DFT results

a Fe(110)/ZnF₂(110) stack was studied in r2SCAN+rVV10, where its interfacial separation equals 1.86 Å.
TiN(001) on Li2O(111) (antifluorite structure) was studied in r2SCAN+rVV10, where its interfacial separation equals 2.10 Å.
Within r2SCAN+rVV10, an Ag(111)/BaO-terminated BaSnO₃(001) stack is found to have an interfacial separation of 2.96 Å.
Within r2SCAN+rVV10, an Au(111)/SrF₂(111) stack is found to have an interfacial separation of 2.66 Å.